First-principles data

According to LAK on r2SCAN geometries, an In atom (bonded to 5 O; 3.99 Å from the defect) at interstitial H (charge +1; as a hydroxyl; nearest metals Zn at 2.5 Å, In at 2.6 Å, Zn at 2.6 Å, Ga at 2.7 Å and Zn at 2.9 Å) in InGaZnO4 (amorphous, low density, 5.53 g/cm³) (remark: such values missed their lab check, which had only other elements; a learned potential made the glass; the structure isn't a minimum in HSE06; includes a lasting rearrangement of the glass) has a ¹¹⁵In C_Q of 254 MHz.